| formula | symmetry | system | functional | remark | result | lab value |
|---|---|---|---|---|---|---|
| cubic Mn3Ga | Fm-3m | +4.5% strain along the [110] axis, no transverse cell relaxation | GGA-PBEsol | - | mean distance to the nearest neighbour 2.468 Å; shortest distance from Mn to its first shell of neighbours 2.466 Å; longest distance from Mn to its first shell of neighbours 2.548 Å | - |
| rhombohedral ScGa2AlO6 | R3 | - | SevenNet-l3i5 (machine-learned potential) | without LO-TO splitting | top optical phonon 661 cm-1 | - |
| trigonal Ge7Si5 | P3m1 | - | r²SCAN | - | hole mass (harmonic mean over directions) 0.122 m_e | - |
| rhombohedral ScBi2FeO6 | R3 | - | GGA-PBE | - | volume 13.6 Å³/atom | - |
| LaYO3 | P3m1 | at 10 GPa | GGA-PBE | - | computed band gap 4.14 eV | - |
| matlockite-type lanthanum oxyiodide | - | - | PBE+D3(BJ) | doubtful | hole mass (harmonic mean over directions) 0.769 m_e | - |
| cubic NaSn2 | Fd-3m | - | GGA-PBE | - | energy of formation 0.03 eV/atom | NaSn2 (phase not stated): formation enthalpy -20 kcal/mol (298 K) |
| orthorhombic TiVW2N2 | C222_1 | (001) biaxial strain, ε = -3% | GGA-PBE | - | density of states within about 0.4 eV of the Fermi level 0.436 states/eV per atom; energy relative to the unstrained cell 37.09 meV/atom; mean in-plane stress, positive in tension -17.59 GPa | - |
| orthorhombic TlGaTi2S6 | Pmm2 | (001) biaxial strain, ε = +0.8% | GGA-PBEsol | doubtful | volume 22.6 Å³/atom | - |
| rhombohedral Cd5Zn2SSe6 | R3m | (10-10) biaxial strain, ε = +3% | GGA-PBEsol | - | volume 26.7 Å³/atom | - |
| CdI2-type magnesium bromide | - | (0001) biaxial strain, ε = -0.5% | PBE+D3(BJ) | - | strain normal to the (0001) plane 0.293 % | - |
| TiOH2 | P4/mmm | - | GGA-PBE | - | volume 12.6 Å³/atom | - |